Simulation summary

r2SCAN+D3(BJ)-ATM gives substitutional Sc on the Zr site in rhombohedral CaZrP2 (R-3m) (sublattice concentration 1/7) a density of states within about 0.4 eV of the Fermi energy of 0.178 states/eV per atom.
DFT-r2SCAN predicts that a neutral Ge antisite on the C site in hexagonal Lu5Ge3C (P63/mcm) (36-atom simulation cell) has a density of states within about 0.4 eV of the Fermi energy of 0.395 states/eV per atom.
DFT-HSE06 predicts that an orthorhombic MgNiSi(010) slab (Pnma) (thickness t = 11.9 Å) has a work function Φ of 4.5 eV.
DFT-PBEsol predicts that monoclinic ordered PdBiTe0.5Se0.5 (P21) has a V/N of 23 Å^3/atom.
DFT (LDA) predicts that tetragonal Mg5AgIn4 (P4/mmm) (remark: doubtful) has a density of states within about 0.4 eV of the Fermi energy of 0.343 states/eV per atom.
DFT-PBEsol predicts that a tetragonal Rb2NaHgF6(100) slab (I4/m) (thickness t = 12.3 Å) has a calculated bandgap of 0.0 eV.
DFT-r2SCAN predicts that a monoclinic V3Rh7(110) slab (C2/m) (thickness t = 14.5 Å) has a surface energy per unit area of 2.7 J/m^2.
LDA (VWN) predicts that a two-dimensional (2D) nanosheet of rhombohedral GeSe (R-3m) (thickness of 4 layers) has a harmonic average of the effective mass of holes over crystal directions of 0.348 m_0.
DFT-PBEsol predicts that monoclinic TlSbF6 (C2/m) (remark: doubtful) has a conduction-band effective mass of 1.02 m_0.
DFT-HSE06 predicts that the (101) surface of MgTaN2 (I41/amd) (11.5 Å film) has a work function Φ of 2.8 eV.
DFT-r2SCAN gives substitutional Si on the Ga site (site 2 of 2) in orthorhombic ordered Ga0.375Al0.625P (Amm2) (sublattice concentration 1/6) (remark: doubtful) an energy of substitution of 1.6 eV.
PET-OMat-S (machine-learned potential) predicts that Bi substituting for Cu in CuBS2 (I-42d) (1 in 8) has an energy of substitution of 4.7 eV.
SOGGA11 gives a neutral Cs vacancy in Cs2Zn3S4 (Ibam) (36-atom cell, from the pure elements) (remark: doubtful: it includes the strain energy of another functional's geometry) a ΔEf of 1.6 eV.
DFT-r2SCAN gives a trigonal Mo2Zn(10-10) slab (P-3m1) (thickness t = 7.7 Å) a work function Φ of 3.8 eV.
DFT-r2SCAN predicts that a hexagonal CaAu2In(10-10) slab (P63/mmc) (thickness t = 8.1 Å) (remark: doubtful) has a density of states within about 0.2 eV of the Fermi energy of 0.500 states/eV per atom.
N12-SX predicts that a (001) film of In2HfO5 (about 11 Å thick (on the ordered crystal's own axes), with Ga for the outermost In) has an ionisation energy of 7.8 eV.